Simulation summary

Calculations on a complex of Hf-site Ti and the H interstitial in o-HfO₂ (Pca2₁, no. 29) (charge -3, spin 1, about C1 symmetry, nucleus: Hf with 7 O at 2.06 to 2.23 Å, 3.37 Å from the atom with the most spin) with PBEsol on HSE06 geometries (remark: the electron may be partly the host's own) yield a ∫(ρ↑ − ρ↓) dV over the atom's Voronoi cell of 0.021 electrons.

With DD-PBE0 on HSE06 geometries, we obtain for a Ga antisite on the P site in 3C-GaP (charge 0, spin 1, about C3v symmetry, nucleus: Ga with 4 P at 2.35 to 2.36 Å, 6.05 Å from the atom with the most spin, mean of 3 alike) (remark: the ground state is unsure) a ∫(ρ↑ − ρ↓) dV over the atom's Voronoi cell of 0.010 electrons.

Calculations on substitutional Pd in diamond (C) (charge +1, spin 1/2, about C3v symmetry, nucleus: C with 4 C at 1.52 to 1.54 Å, 3.64 Å from the atom with the most spin, mean of 3 alike) with r2SCAN on HSE06 geometries yield a ∫(ρ↑ − ρ↓) dV over the atom's Voronoi cell of 0.010 electrons.

With HSE06, we obtain for interstitial Mn in zinc-blende SiGe (F-43m) (an ordered alloy, charge 0, spin 3/2, about C3v symmetry, nucleus: Si with 4 Ge at 2.40 Å, 4.59 Å from the atom with the most spin, mean of 6 alike) (remark: the ground state is unsure) a ∫(ρ↑ − ρ↓) dV over the atom's Voronoi cell of -0.004 electrons and a l = 0 projected spin population in the atom's PAW sphere of -0.001 electrons.

With PBEsol on HSE06 geometries, we obtain for Si-site Ag in 4H-CSi (4H polytype, charge +1, spin 1, on the hexagonal site of Si, about C1 symmetry, nucleus: Si with 4 C at 1.85 to 1.88 Å, 1.85 Å from the atom with the most spin) a ∫(ρ↑ − ρ↓) dV over the atom's Voronoi cell of 0.012 electrons.

With HSE06, we obtain for a complex of a Si antisite on the Hf site and Hf-site Ti in HfO₄Si (I4₁/amd, no. 141) (charge +1, spin 1/2, about C1 symmetry, nucleus: Si with 4 O at 1.56 to 1.68 Å, 1.68 Å from the atom with the most spin) a ∫(ρ↑ − ρ↓) dV over the atom's Voronoi cell of -0.011 electrons, a l = 0 projected spin population in the atom's PAW sphere of -0.003 electrons, a p-orbital spin population in the atom's PAW sphere of -0.009 electrons and an atomic d spin population ρd (PAW sphere) of -0.002 electrons.

With r2SCAN on HSE06 geometries, we obtain for La-site Cu in hexagonal La₂O₃ (P3̄m1, no. 164) (charge -1, spin 1/2, about Cs symmetry, nucleus: La with 7 O at 2.34 to 2.94 Å, 5.01 Å from the atom with the most spin) a ∫(ρ↑ − ρ↓) dV over the atom's Voronoi cell of 0.004 electrons.

Calculations on a complex of Hf-site La and Zr-site La in ordered Hf₀.₅Zr₀.₅O₂ (Pc, no. 7) (polar orthorhombic phase, Hf and Zr in alternate (001) planes, charge -1, spin 1/2, about C1 symmetry, nucleus: La with 8 O at 2.21 to 3.02 Å, part of the defect, 4.71 Å from the atom with the most spin) with DD-PBE0 on HSE06 geometries (remark: this charge is never the stable one; the defect's images may have set the spin's place) yield a ∫(ρ↑ − ρ↓) dV over the atom's Voronoi cell of 0.009 electrons.